We ran Meep, on r²SCAN+rVV10 with the gap of HSE06 on AlGeSe in R-3m and found that its metalens zone efficiency at 633 nm is 53.2 %.
When D03 Fe$_{3}$Co is calculated with DFT-r2SCAN, the largest atomic magnetic moment is 2.87 μB, the J$_{s}$ is 2.48 T, the magnitude of the spin polarization at the Fermi level is 21 % and the magnetic energy difference ΔE = E$_{other}$ − E$_{FM}$ (lowest-energy other order) is 290 meV per magnetic atom. As measured, Fe3Co (phase not stated) has a saturation magnetisation of 2.504 T (298 K).
When Pd3Se8 in R-3 is calculated with phonons alone in r²SCAN, at 300 K, the electronic mean free path ℓ at T = 300 K from r²SCAN, with any spin–orbit coupling correction included is 2.9 nm and the phonon-limited electrical resistivity at 300 K (r2SCAN, including any spin-orbit correction) is 97.85 μΩ·cm.
When the (100) chalcopyrite CdSnAs$_{2}$ surface in I$\bar{4}$2d is calculated with r²SCAN+rVV10, the surface energy γ is 0.73 J m-2.